Simulation summary

Formula; Space group; System; Method; Remark; Result
β-gallium oxide; -; cobalt substituting for gallium, on Ga bonded to 6 O at 2.00 Å on average, magnetization 2 μB per cell at charge 0 and 3 μB per cell at charge -1, not the lowest-energy form at charge 0; DD-r2SCAN; "a lower electronic state was found; the host also self-traps holes; such values missed their lab check"; PL FWHM (0 K, hole capture, initial charge -1) 0.56 eV
HfZrO4; Pc; vacancy of O next to interstitial H, on the O site with 2 Hf + 2 Zr neighbours at a mean 2.19 Å, net spin 0 μB at charge -1 and 1 μB at charge -2, in a metastable form at charge -2; HISS; "the host also self-traps holes; such values missed their lab check"; PL FWHM (0 K, hole capture, initial charge -2) 0.49 eV
monoclinic HfO2; P21/c; W on Hf's site next to a vacancy of Hf, net spin 1 μB at charge -1 and 0 μB at charge -2; DD-r2SCAN; "one charge is never the lowest (negative U); such values missed their lab check"; emission FWHM at 0 K for electron capture in charge state -1 0.59 eV
gallium nitride; -; manganese substituting for gallium complexed with calcium substituting for gallium, net magnetization 4 μB (q = -1), 5 μB (q = -2); HISS; "the pair isn't bound at some charges; such values missed their lab check"; PL FWHM (0 K, hole capture, initial charge -2) 0.45 eV
hexagonal La2O3; P-3m1; Cr on La's site, net spin 5 μB at charge -2 and 4 μB at charge -3; DD-r2SCAN; "one charge is never the lowest (negative U); the spin is unsure; it has rearranged away from the named sites; the host also self-traps holes; such values missed their lab check"; PL FWHM (0 K, hole capture, initial charge -3) 0.37 eV
4H-silicon carbide; -; silicon on the carbon site complexed with magnesium substituting for silicon, on the hexagonal site of Si and the quasi-cubic site of C, magnetic moment 1 μB at charge +1 and 0 μB at charge 0, metastable configuration at charge 0; HISS; "it has rearranged away from the named sites; one charge is never the lowest (negative U); such values missed their lab check"; "emission FWHM at 0 K for electron capture in charge state +1 0.40 eV; PL FWHM (0 K, hole capture, initial charge 0) 0.28 eV"
gallium phosphide; -; osmium substituting for gallium, net magnetization 0 μB (q = +1), 1 μB (q = 0); r2SCAN; such values missed their lab check; "emission FWHM at 0 K for electron capture in charge state +1 0.14 eV; PL FWHM (0 K, hole capture, initial charge 0) 0.14 eV"
diamond (carbon); -; sodium on a lattice site, spin state with total moment 2 μB for defect charge +1 and 3 μB for defect charge 0, metastable form of the defect at charge +1; r2SCAN; "may be a broken-symmetry spin state; such values missed their lab check"; "emission FWHM at 0 K for electron capture in charge state +1 0.16 eV; PL FWHM (0 K, hole capture, initial charge 0) 0.16 eV"
α-quartz silica; -; technetium substituting for silicon, net magnetization 1 μB (q = +2), 2 μB (q = +1); DD-r2SCAN; such values missed their lab check; emission FWHM at 0 K for electron capture in charge state +2 0.67 eV
zinc-blende Si0.5Ge0.5; -; silicon vacancy defect complexed with phosphorus substituting for germanium, alloy with ordered site occupancy, spin-only moment 1 μ_B at charge state 0, 2 μ_B at charge state -1; DD-r2SCAN; "the spin is unsure; such values missed their lab check"; "emission FWHM at 0 K for electron capture in charge state 0 0.09 eV; PL FWHM (0 K, hole capture, initial charge -1) 0.07 eV"
silicon; -; tellurium on a lattice site complexed with bismuth on a lattice site, net magnetization 0 μB (q = +3), 1 μB (q = +2); DD-r2SCAN; "one charge is never the lowest (negative U); the pair isn't bound at some charges; such values missed their lab check"; emission FWHM at 0 K for electron capture in charge state +3 0.06 eV
IGZO; P2/m, monoclinic; interstitial fluorine complexed with lithium substituting for zinc, ordered-cation model, N↑ − N↓ equivalent to 1 μB at q = -1 and 0 μB at q = -2; HSE06; "the pair isn't bound at some charges; such values missed their lab check"; PL FWHM (0 K, hole capture, initial charge -2) 0.37 eV
bixbyite yttrium oxide; -; fluorine substituting for oxygen, net magnetization 0 μB (q = +1), 1 μB (q = 0); HISS; "the host also self-traps holes; such values missed their lab check"; PL FWHM (0 K, hole capture, initial charge 0) 0.58 eV
gallium arsenide; -; interstitial nitrogen, net magnetization 1 μB (q = 0), 0 μB (q = -1); HISS; such values missed their lab check; "emission FWHM at 0 K for electron capture in charge state 0 0.08 eV; PL FWHM (0 K, hole capture, initial charge -1) 0.16 eV"
corundum (alumina); -; gold substituting for aluminum, net magnetization 0 μB (q = +2), 1 μB (q = +1); HISS; such values missed their lab check; emission FWHM at 0 K for electron capture in charge state +2 0.83 eV
baddeleyite (zirconia); -; interstitial carbon, spin state with total moment 1 μB for defect charge +3 and 0 μB for defect charge +2, metastable form of the defect at charge +3; HSE06; "one charge is never the lowest (negative U); such values missed their lab check"; emission FWHM at 0 K for electron capture in charge state +3 0.68 eV
indium phosphide; -; tantalum substituting for indium, net magnetization 1 μB (q = +1), 2 μB (q = 0); r2SCAN; such values missed their lab check; "emission FWHM at 0 K for electron capture in charge state +1 0.12 eV; PL FWHM (0 K, hole capture, initial charge 0) 0.12 eV"
aluminum nitride; -; strontium substituting for aluminum, spin state with total moment 3 μB for defect charge +2 and 2 μB for defect charge +1, metastable form of the defect at charge +1; HSE06; "the spin is unsure; such values missed their lab check"; emission FWHM at 0 K for electron capture in charge state +2 0.37 eV
fluorite calcium fluoride; -; fluorine vacancy defect, net magnetization 1 μB (q = 0), 0 μB (q = -1); DD-r2SCAN; such values missed their lab check; PL FWHM (0 K, hole capture, initial charge -1) 0.59 eV
beta-silicon nitride; -; nitrogen vacancy defect complexed with phosphorus substituting for silicon, N site, CN = 3 (Si), d_avg = 1.74 Å, M = 0 μB (q = 0), 1 μB (q = -1); HSE06; "one charge is never the lowest (negative U); such values missed their lab check"; PL FWHM (0 K, hole capture, initial charge -1) 0.64 eV
CuAu-I ordered InGaAs2; P-4m2; Re on Ga's site, net spin 1 μB at charge +1 and 0 μB at charge 0; r2SCAN; "one charge would lose its carrier to a band; such values missed their lab check"; PL FWHM (0 K, hole capture, initial charge 0) 0.09 eV
sinoite (disilicon dinitride oxide); -; antimony substituting for silicon, spin state with total moment 1 μB for defect charge -2 and 0 μB for defect charge -3, metastable form of the defect at charge -2; HSE06; "one charge is never the lowest (negative U); the same atoms are lower as another defect; such values missed their lab check"; PL FWHM (0 K, hole capture, initial charge -3) 0.56 eV